First-principles data

r²SCAN run on Zn₂AgMg₄Sr in R-3m, rhombohedral, neutral interstitial Zn, supercell size: 32 atoms, reference: pure elements finished: formation energy = -0.53 eV
PBEsol run on GdNiAl in P-62m finished: bulk modulus = 96 GPa
r²SCAN run on GaPdY₂ in P4/mmm, tetragonal, Si incorporated on the Ga sublattice, site fraction 1/8 finished: density of states within about 0.4 eV of the Fermi level = 0.528 states/eV per atom
r2SCAN+D3(BJ) run on AlCu₁₁ in P-62m, hexagonal, (10-10) face, thickness t = 11.4 Å finished: surface energy = 2.40 J/m²
r²SCAN run on cubic rubidium hexafluorotitanate(IV), neutral Ti vacancy defect, calculated in a cell of 36 atoms finished: net spin moment of the cell = 2 μB, largest spin moment on one atom = 0.729 μB
HISS+SOC run on Zn₃SeTe₂ in Cc, monoclinic, (0 1 0) face, thickness t = 12.6 Å (remark: doubtful: it includes the strain energy of another functional's geometry) finished: surface energy = 0.35 J/m²
r²SCAN run on Au₂RhSc in I-4m2, tetragonal finished: density of states within about 0.4 eV of the Fermi level = 0.427 states/eV per atom
r²SCAN run on AlZnPd₄Zr₂ in P-3m1, trigonal finished: lattice constant a = 4.283 Å, lattice constant c = 8.565 Å
HSE06 run on NiIr₄ in R-3m, rhombohedral, (10-11) face, thickness t = 4.6 Å (remark: doubtful: it includes the strain energy of another functional's geometry) finished: surface energy = 3.09 J/m²
r²SCAN run on digallium tetraiodide (GaI₂) in C2, monoclinic, (1 0 0) face, thickness t = 16.5 Å finished: ionization potential = 6.65 eV
LDA run on wolframite-type gallium orthotantalate in P2/c, monoclinic, (0 0 1) face, thickness t = 5.0 Å finished: ionization potential = 7.13 eV
r²SCAN run on Ag5F3Br2 in C2/m finished: elastic Debye temperature = 102.4 K
PBEsol run on In₄Ni in R-3m, rhombohedral finished: density of states within about 0.4 eV of the Fermi level = 0.469 states/eV per atom
PBEsol run on TiZrAs₂ in P-3m1, trigonal finished: lattice constant a = 3.695 Å, lattice constant c = 12.39 Å, density = 6.548 g/cm³, mean distance to the nearest neighbour = 2.595 Å, shortest distance between two atoms = 2.526 Å
PET-OMat-S (machine-learned potential) run on Ta2RuCoSi2 in R-3m finished: shear modulus (Hill average) = 67.09 GPa, Young's modulus (Hill average) = 179.3 GPa, elastic constant C11 = 247.7 GPa, elastic constant C12 = 160.8 GPa, elastic constant C13 = 133.8 GPa, elastic constant C33 = 295.7 GPa
PBEsol run on D019 Ti3Sn in P63/mmc finished: formation energy = -0.36 eV per atom
SOGGA run on GaPd₂Ba in R-3m, rhombohedral finished: density of states within about 0.2 eV of the Fermi level = 0.487 states/eV per atom, mean Fermi velocity = 5.074 10⁵ m/s
LDA run on PbSr₃Te₄ in P4/mmm, tetragonal (remark: doubtful: it includes the strain energy of another functional's geometry) finished: formation energy = -1.49 eV per atom
rVV10 run on magnesium diiodide (MgI₂) in P3m1, trigonal, two-dimensional crystal, 2L finished: mean electron effective mass = 0.41 electron masses
PBEsol run on Ir₂YO₆ in P-31m, trigonal (remark: not the ground state) finished: lowest optical phonon at the zone centre (negative if imaginary) = 134.2 cm⁻¹
r2SCAN+SOC run on NbTa₃P₄ in Imm2, orthorhombic finished: density of states within about 0.2 eV of the Fermi level = 0.147 states/eV per atom
HISS run on ZnNiY₂ in P4/mmm, tetragonal, (1 1 0) face, thickness t = 7.2 Å finished: density of states within about 0.2 eV of the Fermi level = 0.570 states/eV per atom
HSE06 run on Ga₄Co₃ in R-3m, rhombohedral, (0001) face, thickness t = 6.4 Å finished: calculated band gap = 0.00 eV
PBEsol run on Pt₅Rh₂Ag₂ in Imm2, orthorhombic finished: longitudinal speed of sound in a polycrystal = 4.469 km/s, transverse speed of sound in a polycrystal = 2.133 km/s, elastic Debye temperature = 289.7 K
r²SCAN run on Pt₅CoW₂ in Amm2, orthorhombic (remark: doubtful: a missing or small moment may come from starting with too little spin, or none) finished: formation energy = -0.14 eV per atom
HLE17 run on zeta-diniobium pentoxide finished: calculated band gap = 2.68 eV [experimental value: Nb2O5 (U3O8 type): band gap 3.3 eV]
PET-OMat-S (machine-learned potential) run on AlFeMgO₄ in Imma, orthorhombic (remark: not the ground state) finished: shear modulus (Hill average) = 97.67 GPa, Young's modulus (Hill average) = 247.2 GPa, Poisson's ratio (Hill average) = 0.265, longitudinal speed of sound in a polycrystal = 8.778 km/s, transverse speed of sound in a polycrystal = 4.960 km/s, elastic Debye temperature = 756.7 K [experimental value: AlFeMgO4 (spinel, Fd-3m): Debye temperature 500 K]
HSE06 run on rhombohedral perovskite lanthanum gallium oxide, Eu incorporated on the La sublattice, with 12.5% europium finished: calculated widest gap near the Fermi level = 3.505 eV, calculated gap between filled and empty levels = 2.068 eV, net spin moment of the cell = 6 μB, largest spin moment on one atom = 5.920 μB [experimental value: undoped LaGaO3 (orthorhombic perovskite, Pnma): band gap 4.4 eV]
HISS run on TaNbSi3C5 in P3m1, Hf substituting for Ta, 1 in 4 finished: density of states within about 0.4 eV of the Fermi level = 0.176 states/eV per atom
PET-OMAD-S (machine-learned potential) run on Sc3RuCoGa4 in P3, Al substituting for Ga (4-fold site), 1 in 12 finished: substitution energy = 0.05 eV
r²SCAN run on Ga₄CuNi₂Y in R-3m, rhombohedral finished: volume = 15.3 Å³ per atom
LDA run on ScYLa₂ in Cm, monoclinic, neutral La vacancy defect (site 2 of 2), calculated in a cell of 36 atoms finished: density of states within about 0.4 eV of the Fermi level = 1.407 states/eV per atom